Computed values

Compound; Symmetry; Case; Theory; Remark; Result
B₂H₆ adsorbed on the clean Mo(110) surface; -; coverage 0.89 per nm², reacted: split into B2H5 (on Mo) and H (on Mo), 2 B-H bonds opened; RPBE; -; min. d(B–Mo), adsorbate B to surface Mo 2.31 Å
pristine tungsten (110) substrate; -; intact adsorbed MeCHO, coverage 0.88 per nm²; r2SCAN on r2SCAN+rVV10 geometries; -; work function of the adsorbate-covered surface 4.49 eV
clean C54-TiSi₂(001); -; ethanol adsorbed, 1.57 nm² cell; r2SCAN+rVV10; the slab has a lower form; "shortest oxygen–titanium distance, from the molecule to the surface 2.13 Å; adsorbate net charge from Bader analysis -0.01 e"
the aqueous equilibrium [NbO(OH)3(H2O)2] + NH2OH ⇌ [NbO(NH2OH)(OH)3(H2O)] + H2O; -; ligand, in any protonation state: hydroxylamine; r2SCAN-D4/SMD//B3LYP-D4 with no outer waters; not checked against measurements, and ωB97M-V/SMD's mean absolute error on binding constants is 8.1 log units; log10 equilibrium constant (25 °C) 4.2
Pca2_1 ZrO₂ (011) slab in vacuum (4 cation layers); -; polar axis c, with 3 H2O taken up on each face and 1 × (H⁺ taken off on the positive face and H⁺ added on the negative face) per 38 Å² cell; HSE06 on r2SCAN+rVV10 geometries; "not checked against measurements; some molecules are loosely bound and turn easily; sensitive to the arrangement of H; the k-mesh can miss a band edge"; "bulk-based EA of the positively polarized surface 2.08 eV; bulk-referenced electron affinity (negative polarization face) 1.98 eV"
Cu; Fm3̄m, #225; under a constant hydrostatic pressure of 8 GPa, in tension along [111], other stresses relaxed, stress and strain counted from the hydrostatic state; r2SCAN; past the first instability in r2SCAN; "lowest phonon frequency at 12.5% tensile strain (small-supercell wavevectors, translational modes excluded, negative if imaginary) 1.61 THz; lowest phonon frequency at 20% tensile strain (small-supercell wavevectors, translational modes excluded, negative if imaginary) -1.81 THz"
N adatom on fcc Al(100), one per surface cell; -; 128 Å² surface cell; r2SCAN + Boltzmann transport; this method missed its lab check; "diffuse scattering fraction 1 - p (0 for specular scattering) 0.489; thickness-normalised excess resistivity Δρ·d for one surface of a thick film 5.53 μΩ cm nm; defect cross-section for diffuse scattering 53.1 Å²; Δ(ρt)/nd with nd in nm⁻² (clean surface as reference) 6.00 μΩ cm nm"
amorphous mixed oxide of indium, gallium and zinc in the atomic proportions 10:1:1; -; "hydroxyl's H at interstitial H (charge -1; with two electrons trapped on metals)"; r2SCAN; "such values missed their lab check, which had only other elements; a learned potential made the glass; most sites may ionize in a larger cell; some sites aren't minima in HSE06; most sites include a lasting rearrangement of the glass; most sites are probably less stable than at charge +1"; size of the quadrupole coupling C_Q of ²H (mean over the 7 sites where its O is bonded to 3 In) 0.259 MHz